Calculated properties

[LDA] CoNi3Ge2Si2 in Pm, no. 6: electronic DOS in a window of about ±0.2 eV centered on the Fermi energy = 0.309 states/eV per atom
[PBEsol] Y2AlGaN4 in R3m, on the lattice of Y2ScGaN4: computed electronic band gap = 0.66 eV